compound, space group, functional, result
Rb₂TiNF₃, Imm2, "r²SCAN, static, by perturbation theory", powder d_eff in the static limit 8.09 pm/V; static SHG coefficient d for parallel polarizations in the optimal direction 14.60 pm/V
SnNbO3F, Cc, "r²SCAN, static, by perturbation theory", powder d_eff in the static limit 9.63 pm/V; largest zero-frequency second-harmonic coefficient d for co-polarized fields 18.77 pm/V
CsPbF3, R3c, "r²SCAN, static, by perturbation theory", powder d_eff in the static limit 0.93 pm/V; static SHG coefficient d for parallel polarizations in the optimal direction 1.69 pm/V
NaSb₃O₄I₂, P1, "r²SCAN, static, by perturbation theory", powder d_eff in the static limit 10.94 pm/V; static SHG coefficient d for parallel polarizations in the optimal direction 16.70 pm/V